Within WC, a Rh$_{3}$Sn(100) slab (I4/mmm) (7.9-Å-thick slab) is found to have a work function of 4.61 eV. The (010) surface of Ir5Pt (Cmmm) (17.3 Å film) was studied in r²SCAN, where its work function equals 5.69 eV.